Computed values

crystal; space group; case; method; remark; result
Ga4AlSb4As; I-4m2; -; DFT-LDA; doubtful: the gap is so narrow that the bands may be inverted; CBM effective mass 0.02 mₑ
YZrB4; P6/mmm; 1/1 SL; HSE06 hybrid DFT; -; "electronic DOS in a window of about ±0.4 eV centered on the Fermi energy 0.190 states/eV per atom; G_H 210.6 GPa; Young's modulus E in the Hill approximation 472.3 GPa; stiffness matrix element C11 504.3 GPa; stiffness matrix element C12 42.66 GPa; stiffness matrix element C13 92.96 GPa"
Ti2SiAsTe2; P-4m2; -; r2SCAN+D3(BJ); -; lowest optical phonon frequency at Γ (imaginary shown as negative) 71.31 cm⁻¹
zinc blende indium monophosphide; -; (110) biaxial strain, ε = +1%; Vashishta (force field); -; "E(ε) − E(0) 1.954 meV atom⁻¹; half-trace of the in-plane stress tensor (compression negative) 1.230 GPa"